Calculations on a Si dangling bond (backed by three Si) with added H near the interface of HfO2/SiO2 on Si(001) (depth 0.6 Å in the Si, upper (001) face against SiO₂, interface 1) with r2SCAN (remark: one site in one model; a lower structure may be missing; the same calculation in HSE06 missed its lab check) yield a H binding energy at fixed charge state q = 0 (free-atom reference, positive = bound) of 3.46 eV, an energy gained on binding a free hydrogen atom when the Fermi level lies at the valence band maximum of silicon of 3.46 eV, an energy required to remove H as a free atom with E_F at the center of the Si bandgap of 3.46 eV and an energy gained on binding a free hydrogen atom when the Fermi level lies at the conduction band minimum of silicon of 3.26 eV.

With PBEsol ΔSCF on r2SCAN+rVV10 geometries, we obtain for an N atom (in C8H24N4Ta; bonded to 2 C and Ta, and to Si of the surface) of reacted Ta(NMe2)5 (split into C8H24N4Ta (on Ni and Si) and C2H6N (on Ni and Si)) on bare (010) surface of NiSi (space group Pnma, b < a and b < c) (areal coverage of 0.44 per square nanometer) (remark: not checked against measurements; the thin slab distorts; the surface is metastable, as it has a lower form; other products may be lower) a core-level N 1s binding-energy shift (relative to N bonded to 2 C and Ta in gaseous Ta(NMe2)5, a mean over 5 such atoms, after adding the adsorbate-free surface's work function) of 1.52 eV.

With r2SCAN, we obtain for a Si dangling bond (backed by three O) with added F near the interface of SiO2 on Si0.5Ge0.5(001) strained to Si (3.2 Å into the amorphous SiO2 from interface 2) (remark: one site in one model; the site was built around H, so may be tight; a lower structure may be missing; not checked against measurements) a F binding energy at fixed charge state q = 0 (free-atom reference, positive = bound) of 7.04 eV, an E_b vs. free F atom (E_F = E_V of Si₀.₅Ge₀.₅, positive when bound) of 7.04 eV, an E_bind(F) (isolated-atom reference, exothermic positive, E_F at midgap of Si₀.₅Ge₀.₅) of 7.04 eV and a F binding energy relative to the gas-phase atom (positive when bound, electron chemical potential at the Si₀.₅Ge₀.₅ CBM) of 7.04 eV.

Calculations on an O atom (bonded to Mo) of intact adsorbed MoOCl4 on clean m-HfO₂(-111) (areal coverage of 0.76 per square nanometer) with r2SCAN+rVV10 yield a length of the O–Mo bond of 1.66 Å and a height above the topmost non-hydrogen atom of the adsorbate-free surface of 2.0 Å.

With HSE06 on r2SCAN geometries, we obtain for an O atom (bonded to 1 In and 2 Zn; 2.85 Å from the defect) at an O vacancy holding one H (charge +1; as H on metal; the missing O was bonded to 3 In and 1 Ga; nearest metals Ga at 1.7 Å, In at 2.4 Å, In at 2.4 Å, In at 2.8 Å and Zn at 3.5 Å) in amorphous 5:1:6 indium-gallium-zinc oxide (remark: such values missed their lab check; a learned potential made the glass) an oxygen-17 quadrupolar coupling C_Q of 4.59 MHz.

With HSE06, we obtain for the Ag–N complex (Ag_Zn–N_O) in wurtzite zinc oxide (charge 0, spin 1, about C1 symmetry, nucleus: Zn with 3 O at 1.95 to 1.98 Å and 1 N at 1.97 Å, 1.97 Å from the atom with the most spin) (remark: the ground state is unsure; the isotropic part lacks core polarization) a ⁶⁷Zn A-tensor principal value closest to zero of -9.59 MHz, a ⁶⁷Zn principal hyperfine coupling constant (intermediate in magnitude) of -13.5 MHz and a principal component of A(⁶⁷Zn) with the largest absolute value of -14.8 MHz.

Calculations on cation-anion co-doped ZrO₂ (Al on 3.12% of metal sites, H on 1.56% of anion sites) in the antipolar orthorhombic Pbca phase (0 GPa, Zr₃₁AlO₆₃H quasirandom supercell, single configuration) with r2SCAN+rVV10 (remark: not checked against measurements) yield a smallest of the three pseudocubic lattice parameters of 5.023 Å, an intermediate pseudocubic lattice parameter of 5.066 Å and a longest pseudocubic axis of 5.243 Å.

Calculations on an O atom (bonded to 2 In, 1 Ga and 1 Zn; to 1 In, 1 Ga and 1 Zn without the defect; 2.54 Å from the defect) at an O vacancy with one H 2.0 Å away (charge -1; as H on metal; the missing O was bonded to 1 In and 2 Ga; the metals nearest to the vacant site are Ga at 1.5 Å, In at 1.6 Å, Ga at 2.3 Å, Ga at 3.3 Å and Zn at 3.6 Å) in amorphous 1:4:1 indium-gallium-zinc oxide with HSE06 on r2SCAN geometries (remark: such values missed their lab check; a learned potential made the glass; metals trap two of the electrons, and in HSE06 such forms are almost never as stable as charge +1) yield an oxygen-17 quadrupolar coupling C_Q of -4.18 MHz.

With r2SCAN+rVV10, we obtain for a Cl atom (in Cl2HHfO; bonded to Hf; accepting an H bond from O; one of 2 alike) of the adsorbed product of the step O-HfCl3* + H2O → O-HfCl2(OH)* + HCl (earlier: HfCl4 binds at O-H and loses Cl as HCl) on surface-hydroxylated m-ZrO₂(001) (7.5 OH_br/nm²) (areal coverage of 0.93 per square nanometer) (remark: the product may have lower forms) a length of the Cl–Hf bond of 2.45 Å, a H-to-acceptor distance in the hydrogen bond received from oxygen of 2.59 Å and a height above the topmost non-hydrogen atom of the adsorbate-free surface of 2.0 Å.

Calculations on the F–P complex (F_C–P_C) in 4H-silicon carbide (4H polytype, charge +1, spin 1/2, on the quasi-cubic site of C and the quasi-cubic site of C, about C1 symmetry, nucleus: Si with 2 C at 1.86 to 1.89 Å, 1 P at 2.24 Å and 1 Si at 2.48 Å, 3.19 Å from the atom with the most spin) with PBEsol on HSE06 geometries yield a spin-up minus spin-down electron count in the atom's Voronoi cell of 0.080 electrons.

Calculations on an ordered monolayer of the thiol C6HF5S (R-SH → RS* + ½ H2, R = pentafluorophenyl) on clean Mo(110) (4.09 molecules per square nanometre, with 2 in the computational cell) with optB88-vdW on rev-vdW-DF2 geometries (remark: not checked against measurements; noisy by about 0.05 eV) yield a Φ_bare of 4.85 eV.

With r2SCAN+rVV10, we obtain for B3-type ZnO:Ga with cation-site occupancies of 8.33% Ga and 4.17% compensating vacancies (0 GPa, Zn₄₂Ga₄O₄₈ quasirandom supercell, single configuration) a cell volume per cation of 23.30 Å³.

Calculations on an S atom (bonded to 2 H, and to Ga of the surface) of intact adsorbed H2S on bare GaAs(110) (coverage 0.74 per nm²) with PBEsol ΔSCF on r2SCAN+rVV10 geometries (remark: not checked against measurements) yield a S 2p3/2 XPS peak shift in binding energy, referenced to S with 2 bonded H neighbours in H₂S vapour of -1.79 eV.

With r2SCAN+rVV10, we obtain for a ferroelectric Pca2_1 Hf₀.₅Zr₀.₅O₂(001) film sandwiched between O-terminated IrO₂(100) electrodes under short-circuit conditions (8 cation planes thick, ordered alloy, rutile IrO2 strained to fit the film, abrupt single-domain model, polarization counted from cubic fluorite, with 1 O removed for each outermost cation at its top interface, polarized away from the top interface, at the interface that the polarization points away from) (remark: not checked against measurements; an electrode reconstructed) a N_contacts/A for Zr(film)–Ir(electrode) of 7.6 per nm², a smallest interatomic separation between film-side Zr and electrode-side Ir of 2.70 Å, an average length of interfacial contacts between Zr atoms of the film and Ir atoms of the electrode of 3.14 Å, a N_contacts/A for Hf(film)–Ir(electrode) of 6.3 per nm², a smallest interatomic separation between film-side Hf and electrode-side Ir of 2.74 Å and an average length of interfacial contacts between Hf atoms of the film and Ir atoms of the electrode of 3.06 Å.

With harmonic transition-state theory on RPBE//rev-vdW-DF2, we obtain for the reaction Al(dmap)Cl2* → AlCl2* + dmap* on Al/Cu-terminated η2-CuAl(001) (axes b < c < a) (dmap: 1-dimethylamino-2-propoxide) (remark: the surface itself rearranges; DFT didn't follow the whole path) a log10(k_f/s⁻¹) at 200 °C of 3.8, a log10(k_f/s⁻¹) at 300 °C of 5.5, a log10(k_f/s⁻¹) at 400 °C of 6.6, a log10 k_b (s⁻¹ per site, unit coverages) at 300 °C of 7.9 and a log10 of the reaction probability per gas-surface collision at 300 °C of -10.0.

With r2SCAN+rVV10//rev-vdW-DF2, we obtain for the reaction MoBr₄* + H* → MoBr₃* + HBr* on Mo/Si-terminated tetragonal MoSi₂(110) (remark: this method puts whole depositions too far uphill) an energy change of the surface reaction, each species adsorbed on its own of 1.81 eV.